{"compound": "Pca2_1 ZrO2 (001) slab in vacuum (8 cation layers)", "system": "polar axis c, bare, faces named by its polarization as cut", "method": "HSE06 on r2SCAN+rVV10 geometries", "remark": "not checked against measurements; the film left that phase as it relaxed, and what it became depends on the search", "vacuum level offset ΔE_vac (positive polar face minus negative polar face) [eV]": 0.00}